At the HSE06 level, a complex of Y replacing Al and C replacing Al (Y_Al–C_Al) in alpha-aluminium oxide (charge +2, spin 1/2, about C1 symmetry, nucleus: Al with 6 O at 1.81 to 2.01 Å, 2.01 Å from the atom with the most spin) shows a ²⁷Al quadrupolar coupling constant of -7.96 MHz, an asymmetry parameter η of 0.52, a Voronoi atomic spin population ρ of -0.005 electrons, a local s-channel spin population (PAW-sphere projection) of -0.001 electrons, an integrated p spin density inside the atomic PAW sphere of -0.003 electrons and an atomic d spin population ρd (PAW sphere) of -0.001 electrons. According to PBEsol on HSE06 geometries, a complex of Si replacing Al and C replacing N (Si_Al–C_N) in wurtzite aluminium nitride (charge +1, spin 1/2, about Cs symmetry, nucleus: Al with 4 N at 1.88 to 1.94 Å, 2.95 Å from the atom with the most spin) (remark: the sign means little, as η is near 1) has a ²⁷Al quadrupolar coupling constant of 3.36 MHz. According to PBEsol on HSE06 geometries, a complex of F replacing O and Al replacing Hf (F_O–Al_Hf) in ordered Hf₀.₅Zr₀.₅O₂ (space group Pc) (polar orthorhombic phase, Hf and Zr in alternate (001) planes, charge +1, spin 1/2, on the O site with 2 Hf and 1 Zr at a mean 2.11 Å, about C1 symmetry, nucleus: Al with 5 O at 1.84 to 1.96 Å, part of the defect, 1.96 Å from the atom with the most spin) (remark: a lower, rearranged state exists; the sign means little, as η is near 1) has a ²⁷Al quadrupolar coupling constant of 4.29 MHz. At the HSE06 level, Al on Sn's site next to Al on Sn's site in rutile SnO2 (space group P42/mnm) (charge -1, spin 1/2, about Cs symmetry, nucleus: Al with 6 O at 1.89 to 2.11 Å, part of the defect, 2.11 Å from the atom with the most spin) shows a ²⁷Al quadrupolar coupling constant of -3.49 MHz, an asymmetry parameter η of 0.77, a Voronoi atomic spin population ρ of -0.007 electrons, a local s-channel spin population (PAW-sphere projection) of -0.002 electrons, an integrated p spin density inside the atomic PAW sphere of -0.003 electrons and an atomic d spin population ρd (PAW sphere) of -0.001 electrons. At the HSE06 level, a complex of a C antisite on the Si site and Al replacing Si (C_Si–Al_Si) in 4H-carborundum (4H polytype, charge 0, spin 1/2, on the quasi-cubic site of Si and the quasi-cubic site of Si, about C1 symmetry, nucleus: Al with 4 C at 1.95 to 2.16 Å, part of the defect, 2.16 Å from the atom with the most spin) shows a ²⁷Al quadrupolar coupling constant of 14.8 MHz, an asymmetry parameter η of 0.07, a Voronoi atomic spin population ρ of 0.048 electrons, a local s-channel spin population (PAW-sphere projection) of -0.004 electrons, an integrated p spin density inside the atomic PAW sphere of 0.025 electrons and an atomic d spin population ρd (PAW sphere) of 0.012 electrons. According to PBEsol on HSE06 geometries, Al on La's site next to Sr on La's site in hexagonal La2O3 (space group P-3m1) (charge 0, spin 1/2, about C1 symmetry, nucleus: Al with 4 O at 1.79 to 1.81 Å, part of the defect, 3.36 Å from the atom with the most spin) (remark: a lower, rearranged state exists) has a ²⁷Al quadrupolar coupling constant of 6.22 MHz and a Voronoi atomic spin population ρ of -0.001 electrons. According to PBEsol on HSE06 geometries, a complex of Al replacing Si and Al replacing Si (Al_Si–Al_Si) in zircon (ZrSiO₄) (charge -1, spin 1/2, about Cs symmetry, nucleus: Al with 4 O at 1.70 to 1.81 Å, part of the defect, 1.81 Å from the atom with the most spin) (remark: this charge is never the stable one; the sign means little, as η is near 1) has a ²⁷Al quadrupolar coupling constant of 10.8 MHz.